Simulation summary

HSE gives SrAg2Ga2 (I4/mmm, tetragonal) a bulk modulus of 56 GPa.
SevenNet-0 (machine-learned potential) gives TaIrNi (Imm2, orthorhombic) (remark: doubtful: it relaxed to a cell whose proportions differ from the given one's by over 8%) a lowest optical phonon at the zone centre (negative if imaginary) of 100.3 cm⁻¹.
N12-SX predicts that GaAlAsSb (R3m, rhombohedral) (-3% biaxial strain in the (0001) plane, other dimensions held) has a computed smallest direct gap of 0.456 eV.
BEEF-vdW predicts that NiPdAg2O4 (P2/m, monoclinic) (remark: without LO-TO splitting) has a top optical phonon of 574 cm-1.
HSE predicts that Zn4S3Te (R3m, rhombohedral) (-1.5% uniaxial strain along [0001]) (remark: without LO-TO splitting) has a top optical phonon of 340 cm-1.
LDA gives Ga3NAs2 (P3m1, trigonal) (remark: without LO-TO splitting) a top optical phonon of 578 cm-1.
PBEsol+DMFT gives ZrNi4Zn (F-43m) a largest lasting moment of a d shell in the paramagnet of 0.072 μB, a largest instantaneous moment of a d shell of 1.003 μB and a mass enhancement of the quasiparticles of 1.388.
SOGGA gives Ir2AgZn3 (Cmmm) a volume of 13.7 Å³/atom.
r²SCAN predicts that Ba3BPO3 (P63/mmc, hexagonal) has a static permittivity of 14.8.
GGA-PBEsol predicts that Mg3CdZn2S6 (P3m1) has a computed smallest direct gap of 1.825 eV.
MS-B86bl predicts that Ta3Nb4 (I4/mmm) (-1.6% biaxial strain in the (001) plane) has a density of states within about 0.2 eV of the Fermi level of 1.431 states/eV per atom, an energy relative to the unstrained cell of 6.231 meV/atom and a mean in-plane stress, positive in tension of -3.900 GPa.
HSE gives YBS3 (C2/m, monoclinic) (+0.75% biaxial strain in the (001) plane) a lattice constant a of 10.81 Å, a lattice constant b of 8.108 Å, a lattice constant c of 4.161 Å, a density of 3.572 g/cm³, a mean distance to the nearest neighbour of 2.088 Å and a shortest distance from Y to its first shell of neighbours of 2.775 Å.
MACE-MPA-0 (machine-learned potential) gives HgZn2S3 (R3m, rhombohedral) a bulk modulus of 61 GPa.
optB88-vdW gives LaCo2B2 (I4/mmm, tetragonal) a density of states within about 0.2 eV of the Fermi level of 0.440 states/eV per atom.
Experimentally, SrHfO3 (monoclinic) has a formation enthalpy of -1783.6 kJ/mol (298 K). SevenNet-0+D3(BJ) (machine-learned potential) gives SrHfO3 (C2/m) an energy of formation of -3.41 eV/atom.
PET-OMat-S+D3(BJ) (machine-learned potential) predicts that Ga4BSb5 (I-4m2, tetragonal) has a bulk modulus of 58 GPa.
LDA predicts that NbV3W2 (P3m1, trigonal) has a density of states within about 0.4 eV of the Fermi level of 1.162 states/eV per atom.
r2SCAN+D3(BJ) predicts that discandium trisulfide (Sc2S3) (C2/m, monoclinic) has a volume of 21.0 Å³/atom.
r²SCAN predicts that Y2BiSbSe6 (Pm, monoclinic) (remark: without LO-TO splitting) has a top optical phonon of 208 cm-1.
HSE gives MgScZn4 (Pmmm, orthorhombic) a lowest optical phonon at the zone centre (negative if imaginary) of 75.16 cm⁻¹.
PET-OMAD-S (machine-learned potential) gives RbCsIn2Se4 (P-6m2, hexagonal) a bulk modulus of 38 GPa.
r²SCAN predicts that NbCuB (P-62m, hexagonal) has an energy of formation of -0.27 eV/atom.
HSE06+D3(BJ) predicts that Ti2AsS2 (C2/m) has a computed band gap of 0.00 eV.
r²SCAN gives Ti2SiN (R-3m, rhombohedral) a volume of 12.5 Å³/atom.
MVS predicts that Ga2Sb (P63/mmc, hexagonal) (+2.4% uniaxial strain along [0001], other dimensions held) has a density of states within about 0.2 eV of the Fermi level of 0.347 states/eV per atom.
GGA-PBEsol predicts that InGaAl2Sb4 (P-4m2, tetragonal) (remark: without LO-TO splitting) has a top optical phonon of 323 cm-1.
LDA gives KMgN3O6 (R3, rhombohedral) (remark: doubtful) a hole mass (harmonic mean over directions) of 4.296 m_e.
r2SCAN+D3(BJ) predicts that NaSbOCl4 (C2/m, monoclinic) has a hole mass (harmonic mean over directions) of 2.294 m_e, a shear modulus (Hill average) of 15.70 GPa, a Young's modulus (Hill average) of 39.77 GPa and a Poisson's ratio (Hill average) of 0.267.
HSE gives Sc3GaN4 (I4/mmm, tetragonal) (at 5 GPa) a computed band gap of 1.60 eV.
vdW-DF-cx predicts that Ba4SbTe2Br (I4/mmm) has a volume of 41.5 Å³/atom.
GGA-PBEsol gives GaAlN2 (P3m1, trigonal) an elastic constant C13 of 98.30 GPa, an elastic constant C33 of 381.0 GPa, an elastic constant C44 of 96.97 GPa, a Poisson's ratio (Hill average) of 0.260, a Vickers hardness (empirical estimate) of 16.93 GPa and a longitudinal speed of sound in a polycrystal of 8.545 km/s.
LDA predicts that MgZn2SSeTe (P1, triclinic) has a mean electron mass of 0.13 m_e.